{"formula": "bare amorphous HfO2", "case": "reaction [C2H6N]* + Ru(EtCp)2 → EtCp* + [C2H6N]Ru(EtCp) (Ru(EtCp)2 = bis(ethylcyclopentadienyl)ruthenium) at a full inhibitor layer of (dimethylamino)trimethylsilane (bound by SiMe3(NMe2) → SiC3H9* + C2H6N*; 0.8 per nm²), 1.19 nm² cell", "xc": "optB88-vdW//r²SCAN+rVV10", "remark": "not checked against measurements; an unconfirmed saddle; one patch of a glass that a learned potential made", "transition-state energy (relative to the separated reactants) [eV]": 2.30, "activation barrier (from the adsorbed state) [eV]": 3.60}
{"formula": "clean Ru(10-10) surface", "case": "tetrakis(dimethylamido)hafnium adsorbed on a full inhibitor layer of (dimethylamino)trimethylsilane (bound by SiMe3(NMe2) → SiC5H14N* + ½ H2; 2.2 per nm²), less one molecule per cell,, 0.92 nm² surface unit cell, gas-phase pressure of 10 Pa", "xc": "transition-state theory on rev-vdW-DF2//r²SCAN+rVV10", "remark": "not checked against measurements; crowded by its periodic images; its electronic state is in doubt; r2SCAN+rVV10's magnetism here may be an artefact; with estimated vibrations", "log10 of the equilibrium fractional coverage by the intact molecule, ignoring reactions (250 °C)": -5.4}